Calculated properties

We ran r2SCAN molecular dynamics on one impact of a neutral 5 eV O atom on clean TiN(100) (incidence along the surface normal, lateral distance 1.08 Å to an N at the top and 1.12 Å to a Ti 0.2 Å below the top, slab temperature 0 K) (remark: the total energy wasn't well conserved; one trajectory, not a mean) and found that its end-of-run kinetic energy of the non-escaping atoms at t = 323 fs is 3.48 eV, its potential-energy increase ΔE_p in the final frame, at 323 fs is -2.29 eV and its energy transferred to the surrounding solid, modelled by damping, over the full 323 fs trajectory is 3.48 eV.
We ran r2SCAN molecular dynamics on one impact of a neutral 25 eV Ar atom on clean Al(100) (normally incident on a substrate at 0 K, aimed 0.1 Å off the outermost aluminum atom, along a line 0.10 Å from top-layer aluminum and 1.90 Å from aluminum 2.1 Å beneath the top) (remark: one trajectory, not a mean) and found that its end-of-run kinetic energy of the non-escaping atoms at t = 346 fs is 2.97 eV, its potential-energy increase ΔE_p in the final frame, at 346 fs is 4.59 eV and its energy transferred to the surrounding solid, modelled by damping, over the full 346 fs trajectory is 15.85 eV.